{"compound": "substitutional H on an O site in amorphous indium gallium oxide (In/Ga = 1/2)", "system": "H bound to a pair of Ga atoms at distances of 1.62 and 1.79 Å, q = -1, no O closer to H than the one at 2.60 Å", "method": "r2SCAN meta-GGA", "remark": "a learned potential made the glass; this method's wavenumbers just missed their lab check", "highest harmonic wavenumber of H [cm-1]": 1852, "Bader charge of H [e]": -0.47}
{"compound": "H_i in a-In-Sn-O (In:Sn = 9:1)", "system": "charge state -1, H bonded to Sn (1.86 Å) and In (1.97 Å), closest O 2.44 Å away from H", "method": "r2SCAN meta-GGA", "remark": "a learned potential made the glass; this method's wavenumbers just missed their lab check", "highest harmonic wavenumber of H [cm-1]": 1412, "Bader charge of H [e]": -0.44}
{"compound": "a-Ga2O3 with interstitial H", "system": "q = -1, H–Ga = 1.56 Å, nearest O at 2.47 Å from H", "method": "r2SCAN meta-GGA", "remark": "a learned potential made the glass; this method's wavenumbers just missed their lab check", "highest harmonic wavenumber of H [cm-1]": 1949, "Bader charge of H [e]": -0.39}
{"compound": "hydrogen interstitial (H_i) in a-In-Ga-Zn-O with In:Ga:Zn = 2:2:1", "system": "charge state -1, H bonded to Ga (1.66 Å) and Zn (1.81 Å), closest O 2.34 Å away from H", "method": "r2SCAN meta-GGA", "remark": "a learned potential made the glass; this method's wavenumbers just missed their lab check", "highest harmonic wavenumber of H [cm-1]": 1509, "Bader charge of H [e]": -0.43}
{"compound": "O-site H (H_O) in a low-density amorphous InGaZnO4 model (5.24 g/cm³)", "system": "charge state +1, H bonded to Ga (1.67 Å) and Zn (1.89 Å), closest O 2.70 Å away from H", "method": "r2SCAN meta-GGA", "remark": "a learned potential made the glass; this method's wavenumbers just missed their lab check", "highest harmonic wavenumber of H [cm-1]": 1492, "Bader charge of H [e]": -0.47}
{"compound": "H_O (one H on an O site) in amorphous In-Ga-Zn oxide with In:Ga:Zn = 5:1:3", "system": "charge state -1, H bonded to In (1.79 Å) and Zn (1.84 Å), closest O 2.46 Å away from H", "method": "r2SCAN meta-GGA", "remark": "a learned potential made the glass; this method's wavenumbers just missed their lab check", "highest harmonic wavenumber of H [cm-1]": 1571, "Bader charge of H [e]": -0.40}
{"compound": "H_O (one H on an O site) in amorphous In-Ga-Zn oxide with In:Ga:Zn = 2:1:3", "system": "H bound to a pair of In atoms at distances of 1.88 and 2.20 Å, q = -1, no O closer to H than the one at 2.76 Å", "method": "r2SCAN meta-GGA", "remark": "a learned potential made the glass; this method's wavenumbers just missed their lab check", "highest harmonic wavenumber of H [cm-1]": 1252, "Bader charge of H [e]": -0.47}
{"compound": "H_i in a-Ga-Zn-O (Ga:Zn = 1:5)", "system": "H bound to a pair of Zn atoms at distances of 1.61 and 1.71 Å, q = -1, no O closer to H than the one at 2.49 Å", "method": "r2SCAN meta-GGA", "remark": "a learned potential made the glass; this method's wavenumbers just missed their lab check", "highest harmonic wavenumber of H [cm-1]": 1819, "Bader charge of H [e]": -0.44}
{"compound": "H_i in a-In-Zn-O (In:Zn = 1:5)", "system": "H bound to a pair of Zn atoms at distances of 1.61 and 1.70 Å, q = -1, no O closer to H than the one at 2.33 Å", "method": "r2SCAN meta-GGA", "remark": "a learned potential made the glass; this method's wavenumbers just missed their lab check", "highest harmonic wavenumber of H [cm-1]": 1624, "Bader charge of H [e]": -0.41}
{"compound": "substitutional H on an O site in amorphous indium zinc oxide (In/Zn = 1/2)", "system": "charge +1, with H bonded to Zn at 1.68 Å, In at 1.87 Å, Zn at 1.97 Å, and 2.46 Å from the nearest O", "method": "r2SCAN meta-GGA", "remark": "a learned potential made the glass; this method's wavenumbers just missed their lab check", "highest harmonic wavenumber of H [cm-1]": 1567, "Bader charge of H [e]": -0.43}
{"compound": "an O vacancy holding one H in amorphous In-Ga-Zn oxide (In:Ga:Zn = 2:1:2)", "system": "charge +1, with H bonded to In at 1.81 Å, In at 1.94 Å, and 2.63 Å from the nearest O", "method": "r2SCAN meta-GGA", "remark": "a learned potential made the glass; this method's wavenumbers just missed their lab check", "highest harmonic wavenumber of H [cm-1]": 1733, "Bader charge of H [e]": -0.45}
{"compound": "hydrogen interstitial (H_i) in a-In-Ga-Zn-O with In:Ga:Zn = 2:1:1", "system": "H bound to a pair of In atoms at distances of 1.75 and 2.08 Å, q = -1, no O closer to H than the one at 2.25 Å", "method": "r2SCAN meta-GGA", "remark": "a learned potential made the glass; this method's wavenumbers just missed their lab check", "highest harmonic wavenumber of H [cm-1]": 1758, "Bader charge of H [e]": -0.42}
{"compound": "an O vacancy holding one H in amorphous In-Ga oxide (In:Ga = 2:1)", "system": "charge +1, with H bonded to In at 1.82 Å, In at 2.22 Å, and 2.64 Å from the nearest O", "method": "r2SCAN meta-GGA", "remark": "a learned potential made the glass; this method's wavenumbers just missed their lab check", "highest harmonic wavenumber of H [cm-1]": 1439, "Bader charge of H [e]": -0.45}
{"compound": "hydrogen interstitial (H_i) in a-In-Ga-Zn-O with In:Ga:Zn = 3:1:1", "system": "H bound to a pair of In atoms at distances of 1.90 and 2.00 Å, q = -1, no O closer to H than the one at 2.51 Å", "method": "r2SCAN meta-GGA", "remark": "a learned potential made the glass; this method's wavenumbers just missed their lab check", "highest harmonic wavenumber of H [cm-1]": 1242, "Bader charge of H [e]": -0.44}
{"compound": "an O vacancy holding one H in amorphous Ga-Zn oxide (Ga:Zn = 1:2)", "system": "charge +1, with H bonded to Ga at 1.64 Å, Zn at 1.94 Å, and 2.82 Å from the nearest O", "method": "r2SCAN meta-GGA", "remark": "a learned potential made the glass; this method's wavenumbers just missed their lab check", "highest harmonic wavenumber of H [cm-1]": 1608, "Bader charge of H [e]": -0.46}
{"compound": "H_O (one H on an O site) in amorphous In-Ga-Zn oxide with In:Ga:Zn = 1:3:6", "system": "q = +1, H–Ga = 1.55 Å, nearest O at 2.50 Å from H", "method": "r2SCAN meta-GGA", "remark": "a learned potential made the glass; this method's wavenumbers just missed their lab check", "highest harmonic wavenumber of H [cm-1]": 1969, "Bader charge of H [e]": -0.41}
{"compound": "hydrogen interstitial (H_i) in a-In-Ga-Zn-O with In:Ga:Zn = 4:1:1", "system": "net charge -1, H bridging three In atoms at 1.81, 2.02 and 2.41 Å, minimum H–O separation 2.42 Å", "method": "r2SCAN meta-GGA", "remark": "a learned potential made the glass; this method's wavenumbers just missed their lab check", "highest harmonic wavenumber of H [cm-1]": 1631, "Bader charge of H [e]": -0.45}
{"compound": "an O vacancy holding one H in amorphous In-Zn oxide (In:Zn = 1:1)", "system": "charge +1, with H bonded to Zn at 1.71 Å, In at 1.99 Å, In at 2.13 Å, and 2.74 Å from the nearest O", "method": "r2SCAN meta-GGA", "remark": "a learned potential made the glass; this method's wavenumbers just missed their lab check", "highest harmonic wavenumber of H [cm-1]": 1348, "Bader charge of H [e]": -0.48}
{"compound": "interstitial H in amorphous In-Ga-Sn-Zn oxide (In:Ga:Sn:Zn = 2:1:1:2)", "system": "H bound to a pair of Zn atoms at distances of 1.61 and 1.67 Å, q = -1, no O closer to H than the one at 2.56 Å", "method": "r2SCAN meta-GGA", "remark": "a learned potential made the glass; this method's wavenumbers just missed their lab check", "highest harmonic wavenumber of H [cm-1]": 1778, "Bader charge of H [e]": -0.42}
{"compound": "H_O (one H on an O site) in amorphous In-Ga-Zn oxide with In:Ga:Zn = 1:1:2", "system": "H bound to a pair of Zn atoms at distances of 1.66 and 1.67 Å, q = +1, no O closer to H than the one at 2.69 Å", "method": "r2SCAN meta-GGA", "remark": "a learned potential made the glass; this method's wavenumbers just missed their lab check", "highest harmonic wavenumber of H [cm-1]": 1538, "Bader charge of H [e]": -0.41}
{"compound": "an O vacancy holding one H in amorphous In-Ga-Zn oxide (In:Ga:Zn = 2:3:1)", "system": "charge +1, with H bonded to In at 1.77 Å, Zn at 1.92 Å, and 2.61 Å from the nearest O", "method": "r2SCAN meta-GGA", "remark": "a learned potential made the glass; this method's wavenumbers just missed their lab check", "highest harmonic wavenumber of H [cm-1]": 1608, "Bader charge of H [e]": -0.39}
{"compound": "H_O (one H on an O site) in amorphous In-Ga-Zn oxide with In:Ga:Zn = 3:2:1", "system": "charge state -1, H bonded to Ga (1.60 Å) and Zn (2.24 Å), closest O 2.53 Å away from H", "method": "r2SCAN meta-GGA", "remark": "a learned potential made the glass; this method's wavenumbers just missed their lab check", "highest harmonic wavenumber of H [cm-1]": 1691, "Bader charge of H [e]": -0.45}
{"compound": "an O vacancy holding one H in amorphous In-Zn oxide (In:Zn = 1:3)", "system": "charge +1, with H bonded to Zn at 1.84 Å, In at 1.87 Å, Zn at 2.20 Å, and 2.56 Å from the nearest O", "method": "r2SCAN meta-GGA", "remark": "a learned potential made the glass; this method's wavenumbers just missed their lab check", "highest harmonic wavenumber of H [cm-1]": 1375, "Bader charge of H [e]": -0.44}
{"compound": "substitutional H on an O site in amorphous indium gallium oxide (In/Ga = 1/1)", "system": "charge state -1, H bonded to Ga (1.61 Å) and In (2.14 Å), closest O 2.39 Å away from H", "method": "r2SCAN meta-GGA", "remark": "a learned potential made the glass; this method's wavenumbers just missed their lab check", "highest harmonic wavenumber of H [cm-1]": 1693, "Bader charge of H [e]": -0.46}
{"compound": "an O vacancy holding one H in amorphous In-Ga-Zn oxide (In:Ga:Zn = 3:1:2)", "system": "charge +1, with H bonded to In at 1.77 Å, In at 2.34 Å, In at 2.35 Å, and 2.43 Å from the nearest O", "method": "r2SCAN meta-GGA", "remark": "a learned potential made the glass; this method's wavenumbers just missed their lab check", "highest harmonic wavenumber of H [cm-1]": 1658, "Bader charge of H [e]": -0.45}
{"compound": "an O vacancy holding one H in amorphous Ga-Zn oxide (Ga:Zn = 2:1)", "system": "charge -1, with H bonded to Ga at 1.54 Å, Zn at 1.98 Å, and 2.37 Å from the nearest O", "method": "r2SCAN meta-GGA", "remark": "a learned potential made the glass; this method's wavenumbers just missed their lab check", "highest harmonic wavenumber of H [cm-1]": 1995, "Bader charge of H [e]": -0.38}
{"compound": "hydrogen interstitial (H_i) in a-In-Ga-Zn-O with In:Ga:Zn = 1:1:4", "system": "H bound to a pair of Zn atoms at distances of 1.66 and 1.83 Å, q = -1, no O closer to H than the one at 2.44 Å", "method": "r2SCAN meta-GGA", "remark": "a learned potential made the glass; this method's wavenumbers just missed their lab check", "highest harmonic wavenumber of H [cm-1]": 1468, "Bader charge of H [e]": -0.44}
{"compound": "interstitial H in amorphous In-Ga-Zn oxide (In:Ga:Zn = 1:3:2)", "system": "charge -1, with H bonded to Ga at 1.57 Å, and 2.54 Å from the nearest O", "method": "r2SCAN meta-GGA", "remark": "a learned potential made the glass; this method's wavenumbers just missed their lab check", "highest harmonic wavenumber of H [cm-1]": 1873, "Bader charge of H [e]": -0.44}
{"compound": "V_OH defect (one H inside an O vacancy) in amorphous In2O3", "system": "q = -1, H–In = 1.76 Å, nearest O at 2.83 Å from H", "method": "r2SCAN meta-GGA", "remark": "a learned potential made the glass; this method's wavenumbers just missed their lab check", "highest harmonic wavenumber of H [cm-1]": 1669, "Bader charge of H [e]": -0.41}
{"compound": "hydrogen interstitial (H_i) in a-In-Ga-Zn-O with In:Ga:Zn = 4:2:3", "system": "charge state -1, H bonded to Zn (1.57 Å) and In (2.14 Å), closest O 2.51 Å away from H", "method": "r2SCAN meta-GGA", "remark": "a learned potential made the glass; this method's wavenumbers just missed their lab check", "highest harmonic wavenumber of H [cm-1]": 1741, "Bader charge of H [e]": -0.43}
{"compound": "H_O (one H on an O site) in amorphous In-Ga-Zn oxide with In:Ga:Zn = 1:2:1", "system": "H bound to a pair of In atoms at distances of 1.88 and 2.08 Å, q = +1, no O closer to H than the one at 2.77 Å", "method": "r2SCAN meta-GGA", "remark": "a learned potential made the glass; this method's wavenumbers just missed their lab check", "highest harmonic wavenumber of H [cm-1]": 1390, "Bader charge of H [e]": -0.46}
{"compound": "substitutional H on an O site in amorphous indium zinc oxide (In/Zn = 2/1)", "system": "H bound to a pair of In atoms at distances of 1.92 and 1.95 Å, q = -1, no O closer to H than the one at 2.67 Å", "method": "r2SCAN meta-GGA", "remark": "a learned potential made the glass; this method's wavenumbers just missed their lab check", "highest harmonic wavenumber of H [cm-1]": 1165, "Bader charge of H [e]": -0.47}